We ran scalar-relativistic PBE0 on an isolated pair of neutral Cu atoms (lowest electronic state found, relative to the separate atoms) (remark: not checked against measurements) and found that its interatomic potential energy U(r) at r = 0.25 Å is 8791.1 eV, its interatomic potential energy U(r) at r = 0.3 Å is 5703.5 eV, its interatomic potential energy U(r) at r = 0.35 Å is 3905.0 eV, its interatomic potential energy U(r) at r = 0.4 Å is 2624.8 eV, its interatomic potential energy U(r) at r = 0.45 Å is 1799.4 eV and its interatomic potential energy U(r) at r = 0.5 Å is 1268.8 eV.

When the reaction SiF3* → SiF2* + F* on Ir(211) is calculated with rev-vdW-DF2 (remark: this method missed its lab check), the forward barrier E$_{a}$,fwd, referenced to the adsorbed reactant is 1.00 eV.

We ran DD-PBE0 on HSE06 geometries on $\mathrm{Ag_{Si}}$-$\mathrm{H_{i}}$ in diamond cubic silicon (charge -1, spin 1/2, about Cs symmetry, nucleus: Si with 4 Si at 2.35 to 2.36 Å, 3.8 Å from the atom with the most spin, mean of 2 alike, the lower in axial coupling's size of 2 such) (remark: not fully relaxed; the isotropic part lacks core polarization) and found that its isotropic hyperfine interaction with the ²⁹Si nucleus is -12.1 MHz and its b(²⁹Si) (A∥ = a + 2b) is -2.02 MHz.

When reacted ZrCp(NMe2)3 (split into C6H18N3Zr (on Al and O) and C5H5 (on Al)) on bare α-Al2O3(0001) (coverage 0.73 per nm²) is calculated with r2SCAN on r2SCAN+rVV10 geometries (remark: other products may be lower), the vacuum-level shift upon adsorption (vs. the adsorbate-free surface) is -0.16 eV.

We ran PBE0-D3(BJ)//ωB97X-D3(BJ) on the gas-phase ion-pair formation e⁻ + Ru(CO)4(PMe3) → Ru(CO)4⁻ + PMe3⁺ + e⁻ (remark: not checked against measurements) and found that its thermodynamic threshold energy at 0 K is 7.67 eV.

When the gas-phase ligand exchange Ir(MeCp)(chd) + AlCl3 → Ir(chd)Cl + Al(MeCp)Cl2 (chd: 1,3-cyclohexadiene) is calculated with transition-state theory with Eckart tunneling on ωB97M-V//ωB97X-D3(BJ) (remark: not checked against measurements; in ωB97M-V at 300 °C it's limited by the products' separation, so only an upper bound), the decadic logarithm of the fraction of reactive collisions in the infinite-pressure limit at 100 °C is -20.4, the decadic logarithm of the fraction of reactive collisions in the infinite-pressure limit at 200 °C is -15.8, the decadic logarithm of the fraction of reactive collisions in the infinite-pressure limit at 300 °C is -12.8 and the decadic logarithm of the fraction of reactive collisions in the infinite-pressure limit at 400 °C is -10.7.

When a surface Ge atom (bonded to H and 2 Ge, and to Sn of the adsorbate; 0.1 Å above the adsorbate-free surface's top heavy atom) beside reacted Sn(NMe2)4 (split into C6H18N3Sn (on Ge) and C2H6N (on Si)) on H/Si$_{0.5}$Ge$_{0.5}$(100)-(2×1) with two H per dimer, one on each atom (adsorbate coverage of 0.82 per nm²) is calculated with r2SCAN on r2SCAN+rVV10 geometries (remark: one random arrangement of the alloy; other products may be lower), the Bader atomic charge q(Ge) in the electronic ground state is 0.17 e and the Bader charge on core-ionised Ge, counting the hole's positive charge is -0.06 e.

We ran r2SCAN+rVV10 on the reaction Cu(HCOO)* + Cl* → Cu vacancy + CuCl(HCOO)(g) at a top Cu atom (originally bonded to 4 Cl) on CuCl$_{2}$ (001) surface (cell area 1.67 nm²) (remark: not checked against measurements; a lower magnetic state may exist) and found that its ΔE$_{des}$ of the etch product is 2.99 eV.